First-principles data

substitutional Sb on Ge site 3 of plane 3, with 2 Ge and 2 Si nearest neighbors, in sample 9 of an amorphous Ti0.50(Si,Ge)0.50 contact to Si0.5Ge0.5
functional: a tunnelling model on r2SCAN (VASP, relaxed, spin orbit: False)
base-10 logarithm of the contact resistivity in Ω·cm²: -9.42

substitutional P on Ge site 4 of plane 3, with 3 Ge and 1 Si nearest neighbors, in sample 4 of an amorphous Ti0.50(Si,Ge)0.50 contact to Si0.5Ge0.5
functional: a tunnelling model on r2SCAN (VASP, relaxed)
base-10 logarithm of the contact resistivity in Ω·cm²: -9.37

substitutional Ga on Ge site 6 (1 Ti, 4 Ge and 1 Si neighbors) in the amorphous Ti0.50(Si,Ge)0.50 contact film on Si0.5Ge0.5 (sample 11)
functional: a tunnelling model on r2SCAN (VASP, unrelaxed)
base-10 logarithm of the contact resistivity in Ω·cm²: -9.21

As substituting for Si in plane 2 (site 1, 4 Si neighbors) at the a-Ti0.50Si0.50/Si interface, sample 15
functional: a tunnelling model on r2SCAN (VASP, relaxed, force limit: 0.01)
base-10 logarithm of the contact resistivity in Ω·cm²: -9.32

In_Si at the a-Ti0.50Si0.50/Si contact (plane 4, site 6, 4 Si neighbours, wide sample 8)
functional: a tunnelling model on HSE06 (VASP, unrelaxed)
base-10 logarithm of the contact resistivity in Ω·cm²: -9.00

substitutional As on the Si site (site 5, 8 Ti and 1 Ge neighbors) in the amorphous Ti0.62(Si,Ge)0.38 contact film on Si0.5Ge0.5 (sample 1)
functional: a tunnelling model on r2SCAN (VASP, relaxed)
base-10 logarithm of the contact resistivity in Ω·cm²: -8.96

Sb substituting for Si in plane 3 (site 1, 4 Si neighbors) at the a-Ti0.62Si0.38/Si interface, sample 2
functional: a tunnelling model on r2SCAN (VASP, relaxed)
base-10 logarithm of the contact resistivity in Ω·cm²: -9.45

Se substituting for Si in plane 2 (site 1, 4 Si neighbors) at the a-Ti0.50Si0.50/Si interface, sample 21
functional: a tunnelling model on r2SCAN (our DFT code, unrelaxed)
base-10 logarithm of the contact resistivity in Ω·cm²: -9.52

B substituting for Si in plane 3 (site 1, 4 Si neighbors) at the a-Ti0.33Si0.67/Si interface, sample 1
functional: a tunnelling model on r2SCAN (VASP, relaxed)
base-10 logarithm of the contact resistivity in Ω·cm²: -9.30

P substituting for Si in plane 2 (site 1, 4 Si neighbors) at the a-Ti0.50Si0.50/Si interface, sample 14
functional: a tunnelling model on r2SCAN (VASP, relaxed)
base-10 logarithm of the contact resistivity in Ω·cm²: -9.34

Ga for Si in the film (site 1, with 6 Ti and 2 Si as neighbours) at a contact of amorphous Ti0.50Si0.50 on Si, sample 11
functional: a tunnelling model on r2SCAN (VASP, relaxed)
base-10 logarithm of the contact resistivity in Ω·cm²: -8.84

Sb substituting for Si in plane 3 (site 1, 4 Si neighbors) at the a-Ni0.50Si0.50/Si interface, sample 3
functional: a tunnelling model on r2SCAN (VASP, relaxed)
base-10 logarithm of the contact resistivity in Ω·cm²: -9.43

Se dopant occupying Si site 1 in plane 1 of an amorphous Co0.50Si0.50 contact to Si (1 Co and 3 Si nearest neighbors, sample 2)
functional: a tunnelling model on r2SCAN (VASP, relaxed)
base-10 logarithm of the contact resistivity in Ω·cm²: -9.28

In for Si in plane 3 (site 1, with 2 Ge and 2 Si as neighbours) at a contact of amorphous Ti0.50(Si,Ge)0.50 on Si0.5Ge0.5, wide sample 1
functional: a tunnelling model on r2SCAN (VASP, relaxed)
base-10 logarithm of the contact resistivity in Ω·cm²: -9.26

Sb for Si in plane 2 (site 3, with 1 Mo and 4 Si as neighbours) at a contact of amorphous Mo0.33Si0.67 on Si, sample 1
functional: a tunnelling model on HSE06 + SOC
base-10 logarithm of the contact resistivity in Ω·cm²: -8.56

Al for Si in plane 4 (site 1, with 4 Si as neighbours) at a contact of amorphous Ti0.50Si0.50 on Si, sample 11
functional: a tunnelling model on r2SCAN (VASP, relaxed)
base-10 logarithm of the contact resistivity in Ω·cm²: -9.27

substitutional Se on Si site 1 (1 Ge and 3 Si neighbors) in layer 4 of the a-Ti0.33(Si,Ge)0.67/Si0.5Ge0.5 interface (sample 4)
functional: a tunnelling model on HSE06 + SOC
base-10 logarithm of the contact resistivity in Ω·cm²: -9.39

P for Si in plane 2 (site 4, with 1 Ni, 2 Ge and 2 Si as neighbours) at a contact of amorphous Ni0.50(Si,Ge)0.50 on Si0.5Ge0.5, sample 4
functional: a tunnelling model on r2SCAN (our DFT code, on VASP's structure)
base-10 logarithm of the contact resistivity in Ω·cm²: -9.08

Sn impurity occupying Si site 2 in the amorphous Ti0.50Si0.50 contact film on Si (sample 4, neighbouring atoms: 5 Ti and 2 Si)
functional: a tunnelling model on r2SCAN (VASP, relaxed, spin orbit: False)
base-10 logarithm of the contact resistivity in Ω·cm²: -9.38

In for Si in plane 2 (site 4, with 4 Si as neighbours) at a contact of amorphous Mo0.33Si0.67 on Si, sample 2
functional: a tunnelling model on HSE06 (VASP, unrelaxed)
base-10 logarithm of the contact resistivity in Ω·cm²: -8.87

Al in a void of the film (site 2, with 1 Mo and 5 Si as neighbours) at a contact of amorphous Mo0.33Si0.67 on Si, sample 3
functional: a tunnelling model on HSE06 + SOC
base-10 logarithm of the contact resistivity in Ω·cm²: -8.96

P impurity occupying Si site 1 in the amorphous Ni0.50Si0.50 contact film on Si (sample 3, neighbouring atoms: 1 Ni and 3 Si)
functional: a tunnelling model on HSE06 + SOC
base-10 logarithm of the contact resistivity in Ω·cm²: -8.56

S substituting for Ge in plane 5 (site 8, 1 Ge and 3 Si neighbors) at the a-Ti0.50(Si,Ge)0.50/Si0.5Ge0.5 interface, wide sample 3
functional: a tunnelling model on HSE06 + SOC
base-10 logarithm of the contact resistivity in Ω·cm²: -9.29

S dopant occupying Si site 3 in plane 1 of an amorphous Ti0.50Si0.50 contact to Si (4 Ti and 3 Si nearest neighbors, sample 26)
functional: a tunnelling model on r2SCAN (VASP, relaxed)
base-10 logarithm of the contact resistivity in Ω·cm²: -9.29

Ga substituting for Si in plane 3 (site 1, 4 Si neighbors) at the a-Co0.50Si0.50/Si interface, sample 3
functional: a tunnelling model on HSE06 + SOC
remark: the film changed
base-10 logarithm of the contact resistivity in Ω·cm²: -9.16

B for Si in plane 2 (site 1, with 4 Si as neighbours) at a contact of amorphous Hf0.50Si0.50 on Si, sample 1
functional: a tunnelling model on r2SCAN (VASP, relaxed, spin orbit: False)
base-10 logarithm of the contact resistivity in Ω·cm²: -9.16

C_Si at the a-Ti0.50Si0.50/Si contact (plane 4, site 1, 4 Si neighbours, wide sample 5)
functional: a tunnelling model on r2SCAN (VASP, relaxed, cutoff ev: 450)
base-10 logarithm of the contact resistivity in Ω·cm²: -9.13